r2SCAN+rVV10 run on orthorhombic Ta2MoO8 [Cmm2] finished: B_0 = 228 GPa
r2SCAN meta-GGA run on orthorhombic tricobalt phosphide [Cmcm] finished: B_0 = 207 GPa